LuYAl₂O₆ [P4/mmm, #123] | PBEsol | calculated min. direct gap: 3.175 eV
ZrHfSiO6 [P2], at 2 GPa | PBEsol | volume per atom: 20.3 Å^3/atom
Li2Cu [R3m] | PET-OMAD-S (machine-learned potential) | volume per atom: 13.8 Å^3/atom
CsKCr₄As₄ [C2/m, #12], pressurized to 1 GPa | PET-OMat-S (machine-learned potential) | volume per atom: 20.6 Å^3/atom
TaW3Ag [Cm] | EAM (force field) | volume per atom: 16.9 Å^3/atom
β-In2Se3 [R-3m] | LDA (remark: doubtful) | density of states within about 0.2 eV of the Fermi energy: 0.128 states/eV per atom
Cd4CCl4 [I4/mmm] | PBE | volume per atom: 20.0 Å^3/atom
bismuth antimonate [P4̄m2, #115], pressurized to 12 GPa | PBE+D3 | density of states within about 0.2 eV of the Fermi energy: 0.160 states/eV per atom
V₄AlS₈ [F4̄3m, #216] | PBEsol | magnetic moment: 0.35 μB per atom
MgHg2N2 [I4/mcm] | PBE (remark: without LO-TO splitting) | highest optical phonon frequency at Γ: 602 cm^-1
NaAgHgO₂ [I4mm, #107] | PBE (remark: doubtful: it includes the strain energy of another functional's geometry) | E_f: -0.53 eV atom⁻¹
disilver sulfide [P2₁2₁2₁, #19] | MACE-MPA-0+D3(BJ) (machine-learned potential) | E_f: -0.07 eV atom⁻¹; vs measured: Ag2S (α, orthorhombic, P21/c): formation enthalpy = -32.6 kJ/mol (298 K)
InGa₇Te₃Se₅ [P3m1, #156], [112̄0]–[0001] shear strain: +2.25% | PBE0@PBE | calculated min. direct gap: 1.443 eV
In₂AlGaAs₄ [P3m1, #156], pressurized to 1.5 GPa | PBEsol | cell length a: 4.114 Å | lattice constant c: 13.57 Å | calculated density: 5.226 g/cm3 | avg. NN distance r_NN: 2.487 Å | shortest bond length from As to its first coordination sphere: 2.442 Å | maximum distance from As to its first-shell neighbors: 2.613 Å
NbPbS₂ [P6₃/mmc, #194] | PBE | density of states within about 0.2 eV of the Fermi energy: 0.327 states/eV per atom
TiMoRu₂ [P4/mmm, #123] | PBEsol | elastic constant C13: 216.5 GPa | elastic constant C33: 366.1 GPa | elastic constant C44: 116.7 GPa
cubic perovskite yttrium monoaluminate [Pm3̄m, #221] | PBEsol | calculated energy band gap: 2.78 eV
Ga₄PAsSb₂ [R3m, #160] | PBE | E_f: -0.22 eV atom⁻¹
CdHg2Te3 [Imm2], -1% biaxial strain in the (010) plane | PBE | calculated energy band gap: 0.00 eV
Zr₂MnCoSe₂ [R3m, #160], (0001) plane strained biaxially by -1% | MACE-MPA-0 (machine-learned potential) | E_strain: 1.755 meV per atom | average of the two in-plane principal stresses (tension taken as positive): -1.606 GPa
Zr₂CN [P4/mmm, #123] | PBE | cell length a: 3.291 Å | lattice constant c: 4.651 Å | calculated density: 6.871 g/cm3 | avg. NN distance r_NN: 2.325 Å
AlBNAs [P6̄m2, #187] | LDA | volume per atom: 16.4 Å^3/atom
InBSH4 [F-43m] | PBEsol | calculated energy band gap: 0.00 eV
Fe₂PtNi [Cmmm, #65], (010) plane strained biaxially by -3% | PBEsol | magnetic moment: 1.55 μB per atom
FeIn₂ [Fmmm, #69] | rSCAN | magnetic moment: 0.00 μB per atom
TmSmNi17 [R3m] | PBE | E_f: -0.19 eV atom⁻¹
CeNO₄ [I4₁/amd, #141] | SevenNet-l3i5 (machine-learned potential) | volume per atom: 12.0 Å^3/atom
K₃HI₂ [P4/mmm, #123], in the Rb₃HI₂ lattice | LDA | m_e*: 0.44 mₑ
Ga4N3Cl3, sheet, +2% uniaxial strain along a shortest lattice vector | PET-OMat-S+D3(BJ) (machine-learned potential) | E_strain: 4.114 meV per atom | in-plane uniaxial stress (+ tensile, − compressive): 2.417 N/m
Sr2AgGaO4 [P4/mmm] | PBE | volume per atom: 15.8 Å^3/atom
sodium monosulfide [Fm3̄m, #225] | HSE06 | calculated min. direct gap: 3.681 eV
antimonic oxide [P2₁/c, #14], (100) plane strained biaxially by +1.6%, remaining dimensions unchanged | r2SCAN | E_strain: 7.157 meV per atom | average of the two in-plane principal stresses (tension taken as positive): 6.045 GPa